Simulation summary

In8N2SbPAs4 (P1) by PBE (remark: doubtful: it includes the strain energy of another functional's geometry) → energy of mixing from In4NPAs2 and In4NSbAs2 in the Cm structure 4.961 meV/atom